Calculated properties

According to r²SCAN, W4BC [P2/c] has a lattice parameter a of 4.724 angstrom, a b-axis lattice constant of 6.122 angstrom, a length of lattice vector c of 5.294 angstrom, a crystallographic density D$_{x}$ of 16.45 g/cc, an average nearest-neighbor distance of 2.123 angstrom and a ∠(a, c) of the conventional cell of 90.03 deg.